First-principles data

r²SCAN-L run on Ni3GeS4 [Pc] (remark: doubtful: it includes the strain energy of another functional's geometry) finished: energy relative to the I-42m ordering = 21.98 meV per atom
optB88-vdW run on NaHg2GaS4 [C2] (remark: doubtful: it includes the strain energy of another functional's geometry) finished: energy relative to the I-42m ordering = 20.24 meV per atom
DFT-PBEsol run on Mg2CuGaSe4 [Ama2] finished: energy relative to the I-42m ordering = 21.53 meV per atom
MACE-MPA-0 (machine-learned potential) run on Cu2CaGeTe4 [C2] finished: energy relative to the I-42m ordering = 46.48 meV per atom
DFT-HSE06 run on In4PAsSb2 [Ama2] (remark: doubtful: it includes the strain energy of another functional's geometry) finished: energy relative to the I-42m ordering = -0.618 meV per atom
DFT-r2SCAN run on Sn4SbAs2 [C2] (remark: doubtful: it includes the strain energy of another functional's geometry) finished: energy relative to the I-42m ordering = 31.14 meV per atom
DFT (LDA) run on MgHgZn2Te4 [Ama2] (remark: doubtful: it includes the strain energy of another functional's geometry) finished: energy relative to the I-42m ordering = 1.649 meV per atom